Computed values

[HSE06] SiO2/4H-SiC (polar faces, model 4), C atom (bonded to 2 H at 1.09 to 1.10 Å and 2 C at 1.61 Å; bonded to the added H; 0.5 Å into the 4H-SiC from the interface at the Si face (0001) of 4H-SiC) at a regular C-C bond with added 2 H (charge 0; 0.6 Å into the 4H-SiC from the interface at the Si face (0001) of 4H-SiC) in a stack (remark: one small model of the interface; the named bond stays whole, and another breaks): intrinsic-atomic-orbital (IAO) charge of C (ground state) = -0.29 e